When kesterite-type Ag2ZnGeSe4 is calculated with HSE, the calculated min. direct gap is 1.256 eV.
When unstrained BaAl2O4 (P63) is measured, the band gap is 5.8 eV (approximate). When BaAl2O4 (barium aluminate) (space group P6_322) (applied [1-100]–[0001] shear of +5.4%) is calculated with HLE17, the calculated min. direct gap is 5.763 eV.
We ran r²SCAN+D3(BJ)-ATM on NaGaSe2 (space group I-42d) and found that its average ε_∞ is 5.016, its static refractive index n(0) averaged over directions is 2.240 and its birefringence Δn (n_e − n_o) is -0.002.
We ran HSE on Ga3AlSb3As (space group Cm) and found that its calculated band gap E_g is 0.92 eV.
We ran GGA-PBEsol on Ca2RuNi2 (space group Immm) and found that its calculated band gap E_g is 0.00 eV.
We ran GGA-PBEsol on ScCo2Pb (space group Fm-3m) (remark: without LO-TO splitting) and found that its highest Γ-point phonon frequency is 244 1/cm.
We ran r²SCAN on TaNbCo4B4 (space group Cmmm) and found that its mean atomic volume is 9.5 Å3/atom.
When Y2ScInN4 (space group Pmmm) (pressurized to 10 GPa) is calculated with DFT-LDA, the calculated min. direct gap is 0.596 eV.
We ran HLE17 on ScTe (scandium monotelluride) (space group P6_3/mmc) (pressurized to 3 GPa) and found that its D(E) averaged from about 0.2 eV below to about 0.2 eV above E_F is 0.733 states/eV per atom.
We ran PET-OMat-S (machine-learned potential) on InAl4AsSb4 (space group R3m) and found that its VRH shear modulus G is 26.26 GPa, its aggregate Young's modulus Y (VRH) is 66.63 GPa, its second-order elastic constant C11 is 85.92 GPa, its second-order elastic constant C12 is 29.95 GPa, its second-order elastic constant C13 is 25.90 GPa and its second-order elastic constant C33 is 96.91 GPa.
We ran PET-OMat-S (machine-learned potential) on Ba2Au4AlGaGe2 (space group C222) and found that its formation enthalpy is -0.54 eV/atom.
When Mn2N (dimanganese nitride) (space group P6_3/mmc) is calculated with HISS, the calculated band gap E_g is 0.00 eV.
We ran PET-MAD-S 1.6+D3(BJ) (machine-learned potential) on ScZn3AlO6 (space group R3m) (remark: without LO-TO splitting) and found that its highest Γ-point phonon frequency is 737 1/cm.
When Be3Zn2Se5 (space group R3m) is calculated with MACE-MPA-0+D3(BJ) (machine-learned potential), the formation enthalpy is -0.70 eV/atom.
We ran PET-MAD-S 1.6 (machine-learned potential) on Pb8SSe3Te4 (space group R-3m) and found that its VRH shear modulus G is 21.59 GPa, its aggregate Young's modulus Y (VRH) is 55.58 GPa, its second-order elastic constant C11 is 71.66 GPa, its second-order elastic constant C12 is 24.06 GPa, its second-order elastic constant C13 is 35.53 GPa and its second-order elastic constant C33 is 58.58 GPa.
When Cs3LaLu2S6 (space group Cm) is calculated with PET-OMat-S (machine-learned potential) (remark: without LO-TO splitting), the highest Γ-point phonon frequency is 259 1/cm.